formula; symmetry; method; remark; volume [Å³/atom]
iron scandium oxide (FeScO₃); R32, No. 155; rigid-ion Morse (force field); not the ground state; 11